| Formula | Space group | Method | Remark | Result |
|---|---|---|---|---|
| Pd5ZnP | P4/mmm | r²SCAN | - | resistivity rise at 300 K 0.36 % per K; resistivity at 77 K 2.2 μΩ cm; resistivity of 8nm wire along best of three axes at 300 K 21 μΩ cm; current weighted mean free path at 300 K 14 nm; Drude lifetime at 300 K 18 fs; electronic thermal conductivity by Wiedemann Franz at 300 K 60 W/(m K) |
| wolframite-type TaGaO4 | - | r²SCAN | - | electron Frohlich coupling 2.22; electron polaron binding 187 meV; electron polaron mass 1.5 m_e; mean longitudinal polar phonon 81 meV |
| Y4N2Te2S | C2/m | r²SCAN | - | mean longitudinal polar phonon 40 meV |
| Nb2Rh2GaSb | I-42d | r²SCAN | signs depend on the cell's orientation | piezoelectric strain coefficient (d14) 5.5 pC/N; piezoelectric strain coefficient (d36) 6.0 pC/N |